First-principles data

compound  space group  method  result  measured
ZnS  #186  r²SCAN shifted to the HSE06 gap  refractive index at long wavelengths 2.28; electronic permittivity 5.21; refractive index at 589 nm 2.37; birefringence at long wavelengths 0.002; birefringence at 589 nm 0.002; Abbe number 20  ZnS (phase not stated): electronic permittivity = 5.14 (298 K); ZnS (wurtzite, P63mc): size of the birefringence = 0.02; ZnS (β, F-43m): refractive index = 2.4
TaICl₃  #71  r²SCAN+rVV10 shifted to the HSE06 gap  refractive index at long wavelengths 2.25; electronic permittivity 5.08; refractive index at 589 nm 2.46; birefringence at long wavelengths 0.281; birefringence at 589 nm 0.351; onset of direct absorption at 1 per μm 2.17 eV  -
Na₄NiTeO₆  #2  r²SCAN+U shifted to the HSE06 gap  refractive index at long wavelengths 1.76; electronic permittivity 3.10; refractive index at 589 nm 1.79; birefringence at long wavelengths 0.051; birefringence at 589 nm 0.057; Abbe number 37  -
Ba₂S₃  #8  r²SCAN+rVV10 shifted to the HSE06 gap  refractive index at long wavelengths 2.18; electronic permittivity 4.74; refractive index at 589 nm 2.30; birefringence at long wavelengths 0.277; birefringence at 589 nm 0.382; Abbe number 12  -
CsScF4  Pmmn  r²SCAN shifted to the HSE06 gap  refractive index at long wavelengths 1.49; electronic permittivity 2.23; refractive index at 589 nm 1.50; birefringence at long wavelengths 0.031; birefringence at 589 nm 0.033; Abbe number 85  -
C12H10Cu3N36O2  P-1  r²SCAN+rVV10 shifted to the HSE06 gap  refractive index at long wavelengths 1.84; electronic permittivity 3.40; refractive index at 589 nm 1.89; birefringence at long wavelengths 0.363; birefringence at 589 nm 0.388; Abbe number 26  -
K₃TiF₆  #2  r²SCAN+U shifted to the HSE06 gap  refractive index at long wavelengths 1.43; electronic permittivity 2.03; refractive index at 589 nm 1.43; birefringence at long wavelengths 0.011; birefringence at 589 nm 0.012; Abbe number 83  -
Ag2PdCr2O6  C2/m  r²SCAN+U shifted to the HSE06 gap  refractive index at long wavelengths 2.40; electronic permittivity 5.75; refractive index at 589 nm 2.58; birefringence at long wavelengths 0.192; birefringence at 589 nm 0.253; onset of direct absorption at 1 per μm 2.80 eV  -
BaLaAuTeS₂  #63  r²SCAN+rVV10 shifted to the HSE06 gap  refractive index at long wavelengths 2.61; electronic permittivity 6.81; refractive index at 589 nm 2.88; birefringence at long wavelengths 0.080; birefringence at 589 nm 0.135; onset of direct absorption at 1 per μm 2.36 eV  -
TaMnFeGe  #216  r²SCAN shifted to the HSE06 gap  refractive index at long wavelengths 4.46; electronic permittivity 19.9; refractive index at 589 nm 5.44; onset of direct absorption at 1 per μm 1.98 eV; computed onset above band gap 0.68 eV; onset of direct absorption at 10 per μm 2.38 eV  -
NiP₄O₁₁  #14  r²SCAN+U shifted to the HSE06 gap  refractive index at long wavelengths 1.58; electronic permittivity 2.50; refractive index at 589 nm 1.59; birefringence at long wavelengths 0.013; birefringence at 589 nm 0.013; Abbe number 75  -
ZnVO₃F  #11  r²SCAN shifted to the HSE06 gap  refractive index at long wavelengths 2.19; electronic permittivity 4.78; refractive index at 589 nm 2.28; birefringence at long wavelengths 0.222; birefringence at 589 nm 0.244; Abbe number 17  -
LiNiO₂  #12  r²SCAN+U shifted to the HSE06 gap  refractive index at long wavelengths 2.37; electronic permittivity 5.60; refractive index at 589 nm 2.60; birefringence at long wavelengths 0.511; birefringence at 589 nm 0.584; onset of direct absorption at 1 per μm 2.60 eV  -
PbCN₂  #62  r²SCAN+rVV10 shifted to the HSE06 gap  refractive index at long wavelengths 2.38; electronic permittivity 5.68; refractive index at 589 nm 2.53; birefringence at long wavelengths 0.648; birefringence at 589 nm 0.777; onset of direct absorption at 1 per μm 2.97 eV  -
CsZn₄(BO₃)₃  #13  r²SCAN shifted to the HSE06 gap  refractive index at long wavelengths 1.66; electronic permittivity 2.75; refractive index at 589 nm 1.67; birefringence at long wavelengths 0.054; birefringence at 589 nm 0.056; Abbe number 58  -
CdI₂  #164  r²SCAN shifted to the HSE06 gap with spin–orbit coupling  refractive index at long wavelengths 2.24; electronic permittivity 5.00; refractive index at 589 nm 2.35; birefringence at long wavelengths 0.032; birefringence at 589 nm 0.034; Abbe number 14  CdI2 (phase not stated): refractive index = 2.7 (at 600 nm), electronic permittivity = 4.6 (in the basal plane, infrared reflectivity), size of the birefringence = 0.3 (single crystal, at 400 nm, approximate, uniaxial negative, near absorption threshold)